Computed values

Compound, Symmetry, Method, States at the Fermi level [per eV per atom]
Au₆Sn₂Ge, C2/m, r²SCAN, 0.35